Computed values

trigonal ZrNb$_3$CN$_3$ [P3m1], $\mathrm{C_{N}}^{0}$ (site 1 of 3), 32 atoms per supercell, pure elements as reference; GGA-PBEsol; formation energy: 1.48 eV
tetragonal TaFePt$_{14}$ [P4/mmm], $\mathrm{O_{i}}^{0}$, 32 atoms per supercell, pure elements as reference; GGA-PBEsol; formation energy: 2.28 eV
CsKCdSn [Amm2], neutral Cd-on-Sn antisite (site 2 of 2), 32-atom cell, from the pure elements; PET-OMat-S (machine-learned potential); formation energy: 1.03 eV
ZrNbRu2 [P4/mmm], neutral Ru-on-Zr antisite, 32-atom cell, from the pure elements; r2SCAN+SOC (remark: doubtful: it includes the strain energy of another functional's geometry); formation energy: 0.82 eV
trigonal InGa$_3$Sb$_4$ [P3m1], $\mathrm{Ga_{In}}^{0}$, 32 atoms per supercell, pure elements as reference; MS-PBEl (remark: doubtful: it includes the strain energy of another functional's geometry); formation energy: -0.21 eV
monoclinic Nb$_2$TiC$_3$ [C2/m], $\mathrm{Ti_{Nb}}^{0}$ (site 2 of 3), 36 atoms per supercell, pure elements as reference; r²SCAN; formation energy: -0.77 eV
trigonal CaRh$_2$O$_6$ [P-31m], $\mathrm{Rh_{i}}^{0}$, 27 atoms per supercell, pure elements as reference; r²SCAN; formation energy: -1.98 eV
BaPdP [P-6m2], neutral Pd vacancy, 24-atom cell, from the pure elements; HSE (remark: doubtful: it includes the strain energy of another functional's geometry); formation energy: 1.32 eV
RbGaF3 [P1], neutral Cu interstitial, 30-atom cell, from the pure elements; HSE (remark: doubtful: two programs disagree under PBEsol); formation energy: 2.60 eV
Li2MnF5 [C2/c], neutral F vacancy (next to 3 Li and 1 Mn), 32-atom cell, from the pure elements; HSE (remark: doubtful: it includes the strain energy of another functional's geometry); formation energy: 3.32 eV
trigonal Ru$_2$Ni$_5$Ge$_2$Si$_2$ [P3m1], $\mathrm{V_{Ni}}^{0}$ (next to 3 Ge, 5 Ni, 3 Ru and 3 Si), 33 atoms per supercell, pure elements as reference; AM05 (remark: doubtful: it includes the strain energy of another functional's geometry); formation energy: 1.45 eV
cubic Mn$_2$FeAs [F-43m], $\mathrm{V_{Mn}}^{0}$ (next to 4 Fe and 4 Mn), 32 atoms per supercell, pure elements as reference; MACE-MPA-0 (machine-learned potential); formation energy: 0.46 eV